When LaYPdAu (Amm2) is calculated with DFT-r2SCAN, the ħω_p is 4.02 eV, the root-mean-square Fermi velocity is 4.95 ×10⁵ m/s, the ρ·λ is 15.8 ×10⁻¹⁶ Ω m², the lowest plasma frequency ω_p is 3.16 eV, the plasma frequency along the direction where it is highest is 4.48 eV and the ρ × λ (best axis) is 13.6 ×10⁻¹⁶ Ω m².
When Ba5Au2Ga (I4/mcm) is calculated with DFT-r2SCAN, the ħω_p is 1.62 eV, the root-mean-square Fermi velocity is 2.23 ×10⁵ m/s, the ρ·λ is 45.8 ×10⁻¹⁶ Ω m², the lowest plasma frequency ω_p is 1.33 eV, the plasma frequency along the direction where it is highest is 1.74 eV and the ρ × λ (best axis) is 41.4 ×10⁻¹⁶ Ω m².